At the HSE06 + Boltzmann transport with a constant mean free path level, Hf$_3$Ni$_2$Si$_3$ (space group Cmcm) (r2SCAN-relaxed structure, a < b < c) (remark: the same calculation in r2SCAN missed its lab check) shows an initial slope dρ_H/dB of the ordinary Hall resistivity for B ∥ a at 295 K (negative if electron-like) of -1.11 ×10⁻¹⁰ m³/C, an ordinary low-field Hall coefficient R$_H$ for B ∥ b at 295 K (negative for electrons) of 0.494 ×10⁻¹⁰ m³/C, a normal Hall coefficient at 295 K in a weak magnetic field parallel to c (negative for n-type conduction) of 8.47 ×10⁻¹⁰ m³/C and an ordinary R$_H$ at 295 K (low-field limit, directional average, negative if electron-like) of 2.62 ×10⁻¹⁰ m³/C.
According to PBE0-D3(BJ)//ωB97X-D3(BJ), the gas-phase dissociative ionization e⁻ + Se(NH2)(OiPr) → Se(OiPr)⁺ + NH2 + 2 e⁻ (remark: not checked against measurements) has a thermochemical onset at 0 K of 10.85 eV.
According to r2SCAN meta-GGA, a Ga atom (bonded to 4 O at 1.82 to 1.86 Å) in amorphous In-Ga-Zn oxide (In:Ga:Zn = 1:1:4) (defect-free, quenched sample 3) (remark: such values missed their lab check; a learned potential made the glass) has a gallium-71 quadrupolar coupling C_Q of 6.4 MHz and an electric-field-gradient (EFG) asymmetry η of 0.60.
At the B2GP-PLYP-D3(BJ)//ωB97X-D3(BJ) level, gaseous Ru(C2H4)(CO) (name: carbonyl(ethylene)ruthenium) (remark: not checked against measurements; a ground state's spin is unsure; spin-contaminated) shows an adiabatic electron affinity of 1.12 eV.
According to r2SCAN meta-GGA, the 9 non-hydroxyl O atoms (those within 4 Å of the defect) at interstitial H (charge -1; as a hydroxyl; nearest metals In at 2.5 Å, Zn at 2.6 Å, In at 2.8 Å, Zn at 2.8 Å and Zn at 2.8 Å) in InGaZnO$_4$ (amorphous, low density, 4.75 g/cm³) (remark: not checked against measurements; a learned potential made the glass; metals trap two of the electrons, and in HSE06 such forms are almost never as stable as charge +1; includes a lasting rearrangement of the glass; without the cell's charged background, about 0.2 eV higher per unit of positive charge) has a mean initial-state ΔE$_B$(O 1s) relative to the same atoms with no defect of -0.05 eV.
At the r2SCAN+rVV10 on rescaled rev-vdW-DF2 geometries level, I in place of one N atom 4.3 Å below the TiN(100) surface (remark: the same calculation in rev-vdW-DF2 missed its lab check on pure metals; run without spin, though it may be magnetic) shows a substitution energy (I taken from gaseous HI minus ½ H2, N returned to gaseous NH3 minus 3/2 H2) of 10.98 eV.
At the rev-vdW-DF2 level, the elementary step AlHBr$_2$* → AlHBr* + Br* on the Al-terminated (110) surface of γ-TiAl (remark: this method missed its lab check) shows an activation energy from the adsorbed reactant of 0.32 eV and a transition-state energy referenced to the vapour-phase reactant of -1.78 eV.
At the r2SCAN meta-GGA level, vacancy-compensated Mg-doped HfO$_2$ (monoclinic, P21/c) with 3.12% Mg on cation sites and 1.56% vacancies on O sites (in-plane lattice fixed to the polar phase's (001) plane at 0% biaxial strain, most stable orientation of this phase, one Hf$_{31}$MgO$_{63}$ special quasirandom structure) (remark: not checked against measurements) shows a mean static relative permittivity at constant strain of 17.4, an out-of-plane static permittivity at fixed strain, long axis along the film normal and twofold axis in plane of 14.9, an orientationally averaged ε$_∞$ of 4.50, a smallest principal component of the clamped static dielectric tensor of 14.5, an ε$_2$^S (static, ε$_1$^S ≤ ε$_2$^S ≤ ε$_3$^S, principal values) of 18.7 and a largest principal static dielectric constant at fixed strain of 18.9.
At the r2SCAN-D4//ωB97X-D3(BJ) level, the IrCl⁺ + F + 2e⁻ channel in electron ionization of gaseous IrFCl (remark: not checked against measurements) shows a thermochemical onset at 0 K of 13.93 eV.
According to HSE06 hybrid DFT, PtSSb (space group P2$_1$3) (crystal structure from r2SCAN) has a resistivity–mean free path product, constant-λ approximation of 31.2 ×10⁻¹⁶ Ω m².
At the r2SCAN+rVV10//rev-vdW-DF2 level, the reaction W((CH3)3CN)2* → W((CH3)3CN)* + (CH3)3CN* on Si-terminated tetragonal WSi2(112) (remark: the same calculation in rev-vdW-DF2 missed its lab check; a much lower path may exist) shows an activation energy from the adsorbed reactant of 1.89 eV.
According to scalar-relativistic Hartree-Fock, a pair of neutral As and Pd atoms in vacuum (for the lowest-energy unrestricted determinant found) (remark: unlike r2SCAN's) has a number of unpaired electrons (n$_α$ − n$_β$) at r = 1.6 Å of 3 and a number of unpaired electrons (n$_α$ − n$_β$) at r = 1.8 Å of 3.
At the B3LYP-D4/C-PCM level, the intermediate in the aqueous cleavage of the Si-Cl bond of SiCl3-Cl by acid hydrolysis with H3O⁺ (3 further explicit waters, etchant at 1 mol/L, associative path; at this point: adduct) shows a r(Si–Cl_leaving) of 2.100 Å, a silicon–oxygen distance in the new bond of 1.878 Å and an angle between the newly formed bond and the leaving-group bond of 89 degrees.
At the transition-state theory on PBEsol level, a single Cu adatom atop a coherently strained Ru monolayer on Cu(111) (remark: not checked against measurements; the adatom is metastable, as it's lower once it enters or rearranges the surface; a lower route may have been missed; the adatom is partly embedded, or the surface buckles under it; the added element's arrangement is assumed; the prefactor is assumed, and may be tenfold off) shows a jump rate per path along the easiest diffusion direction at 25 °C of 1.1e+07 s⁻¹, a jump rate per path along the easiest diffusion direction at 100 °C of 2e+08 s⁻¹, a jump rate per path along the easiest diffusion direction at 250 °C of 5.8e+09 s⁻¹ and a jump rate per path along the easiest diffusion direction at 400 °C of 4e+10 s⁻¹.
At the RPBE//rev-vdW-DF2 level, Al(CH$_3$)F$_2$* dissociation into AlF$_2$* and CH$_3$* on Mo(321) (remark: this method puts whole depositions too far uphill) shows a Δ$_r$E for separately adsorbed species of -0.54 eV.
At the r2SCAN+rVV10 level, H$_2$ on hydroxylated bixbyite In$_2$O$_3$(111) with 3.4 bridging OH per nm² (non-dissociative adsorption, θ = 0.56 nm⁻²) shows an adsorbate net charge from Bader analysis of 0.00 e and an adsorption-induced vacuum level shift of -0.02 eV.
According to rev-vdW-DF2, atomic Pt adsorbed on Pt(111) has a q$_{ads}$ (Bader) of -0.04 e, a ΔΦ upon adsorption (1 adsorbate per 1.29 nm²) of -0.31 eV and a harmonic ν$_{max}$ of the adsorbate of 138 cm-1.
According to r2SCAN+rVV10, ML SnS (SnS structure) (at -1% biaxial strain, in a form with the polar displacement turned along the zigzag axis, on the polar form's lattice) (remark: not checked against measurements) has a total energy minus that of the polar form of 95.27 meV per 4-atom cell.
According to RPBE//r2SCAN+rVV10, the ligand transfer F* + Al(CH3)3 → CH3* + AlF(CH3)2, which hands CH3 to a top Ga atom (originally bonded to 3 F and 2 O) on β-Ga$_2$O$_3$(010) slab with a fluorinated surface holding 11.6 F per nm² (in-plane supercell area: 1.37 nm2) (remark: not checked against measurements; a ligand has nearly transferred in the adsorbed state; the surface is metastable, as it has a lower form) has an energy of adsorption before the reaction step (negative if bound) of -1.32 eV.
According to DD-PBE0 on HSE06 geometries, As on Si's site next to a vacancy of Si in 4H-SiC (space group P63mc) (4H polytype, charge -1, spin 1, on the quasi-cubic site of Si and the quasi-cubic site of Si, about C1 symmetry) (remark: such values missed their lab check; not corrected for spin contamination) has a spin-spin dipolar zero-field splitting parameter D of -2117 MHz and a magnitude of the transverse zero-field splitting from dipolar spin-spin coupling alone of 553 MHz.
At the ωB97M-V//ωB97X-D3(BJ) level, the gas-phase reaction e + Hf(GeH$_3$)Cl$_3$ → Hf(GeH$_3$)Cl$_2$ + Cl⁺ + 2e (remark: not checked against measurements) shows a thermochemical onset at 0 K of 18.40 eV.
According to RPBE at r2SCAN's lattice, C on O's site next to interstitial H in monoclinic ZrO2 (space group P21/c) (charge +1, at a 3-fold site of O, C1 symmetry, local vibrational mode: the 3rd highest of 3, mainly a stretch of O-C) (remark: its lab check passed, but had no case like this) has a harmonic vibrational frequency of 854 cm-1.
According to r2SCAN on HSE06 geometries, Cu on Zn's site next to N on O's site in wurtzite ZnO (space group P63mc) (charge +2, spin 1, about Cs symmetry, nucleus: N with 1 O at 1.36 Å, 1 Cu at 1.87 Å and 1 Zn at 2.13 Å, part of the defect and with the most spin) (remark: in a test radical the isotropic part was over 25% off the all-electron value) has an isotropic hyperfine parameter A$_{iso}$ of ¹⁴N of 45.7 MHz and a ¹⁴N anisotropic hyperfine constant b (A∥ = a + 2b) of 15.4 MHz.
At the ωB97M-V//r2SCAN+rVV10 level, the reaction O-H* + MoO2Cl2 → O-MoO2Cl* + HCl at a full inhibitor layer of trimethoxy(propyl)silane (bound by Si(nPr)(OMe)3 + H* → SiC5H13O2* + CH4O; 2.8 per nm²) on non-crystalline SiO$_2$ with 4.1 surface OH groups per square nanometer (1.45 nm² periodic slab model) (remark: not checked against measurements; one patch of a glass that a learned potential made; the slab has a lower form) shows an apparent activation energy relative to the separated reactants of 0.79 eV, an activation barrier relative to the adsorbed state of 1.25 eV, an E(adsorbed products) − E(separated reactants) of 0.63 eV and an E(separated products) − E(separated reactants) of 0.37 eV.
According to r2SCAN meta-GGA, substitutional Tc (TcC) in diamond (carbon) (lowest formation energy configuration for each q) has a ΔV$_{rel}$ (q = +1, E$_F$ = E$_V$) of 13.5 Å³, a relaxation volume in charge state +1 with the Fermi level at the conduction band minimum of 14.4 Å³, a strain derivative of the defect formation energy, dE_f/dε, for biaxial tension in the (001) plane, q = +1, E$_F$ at the VBM of -681 meV/% and a formation energy strain slope, uniaxial tension ∥ [110], q = +1, E$_F$ − E$_{VBM}$ = 0 of -336 meV/%.
At the binary-encounter-Bethe (BEB) theory on Hartree-Fock orbitals with an ωB97M-V threshold level, gaseous GaCl3(CO) (name: carbonyltrichlorogallium) (remark: not checked against measurements) shows a Maxwellian electron-impact ionization rate coefficient at T$_e$ = 2 eV of 1.7e-16 m³/s, a Maxwellian electron-impact ionization rate coefficient at T$_e$ = 3 eV of 1.8e-15 m³/s, a Maxwellian electron-impact ionization rate coefficient at T$_e$ = 5 eV of 1.5e-14 m³/s and a Maxwellian electron-impact ionization rate coefficient at T$_e$ = 10 eV of 8.7e-14 m³/s.
According to ωB97M-V/SMD//B3LYP-D4 with no outer waters, the [MoO$_2$(H$_3$SiO$_4$)$_2$(H$_2$O)$_2$] species in an aqueous medium (distorted octahedral, singlet, ligand bound by 2 O, protonated at O ×6; ligand, in any protonation state: silicate) has a Wiberg bond index (WBI) for Mo–O(ligand) of 0.66, a Mo–oxo bond order (Wiberg) of 1.75 and a Mo–OH2 Wiberg bond index of 0.18.
According to HSE06 on r2SCAN geometries, an O atom (bonded to 2 Ga and 1 Zn; 2.56 Å from the defect) at an O vacancy holding two H (charge 0; as two H on metals; the missing O was bonded to 2 In and 1 Ga; nearest metals In at 1.8 Å, Ga at 2.1 Å, In at 2.4 Å, Ga at 3.1 Å and Zn at 3.4 Å) in amorphous mixed oxide of indium, gallium and zinc in the atomic proportions 3:1:2 (remark: such values missed their lab check; a learned potential made the glass; includes a lasting rearrangement of the glass) has a ¹⁷O C_Q of 5.82 MHz.
According to ωB97M-V//ωB97X-D3(BJ), the gas-phase dissociation Ni(CO)3(CNMe)⁺ → Ni(CO)3⁺ + CNMe (CNMe: methyl isocyanide) (remark: not checked against measurements; far from the other functionals; the double hybrid and the other functionals disagree) has an E$_{diss}$ at 0 K of 1.85 eV.
According to PBEsol on rescaled r2SCAN geometries, a freestanding 1.69 nm (111) film of AlPt (space group P2$_1$3) (24 atomic layers thick, inequivalent surfaces, Pt termination on top, cleaved 0.87 Å above the next Al plane) (remark: not checked against measurements) has an E − E$_{bulk}$ per atom at 0 K of 0.228 eV per atom and an effective surface energy γ$_{eff}$ at 0 K (excess energy per nominal area) of 2.13 J/m².
According to HSE06 on r2SCAN+rVV10 geometries, wurtzite ZnO with Mg on 66.7% of the cation sites ((0001) film at -1% biaxial strain, one quasi-random Mg32Zn16O48 cell, uniform polarization reversal through the layered hexagonal structure) (remark: not checked against measurements) has a polarization switching barrier of 232.7 meV per formula unit.
At the r2SCAN meta-GGA level, ZnO (wurtzite), Hf content 4.17% of cation sites, compensating cation vacancies 4.17% of cation sites (no applied stress, one SQS realization with cell contents Zn$_{44}$Hf$_2$O$_{48}$, uniformly poled (one domain)) (remark: not checked against measurements) shows a piezoelectric constant e$_{33}$ of 0.98 C/m², a piezoelectric constant e$_{31}$ of -0.60 C/m², a piezoelectric constant e$_{15}$ of -0.47 C/m² and a clamped-film piezoelectric coefficient e$_{31}$,f of -1.20 C/m².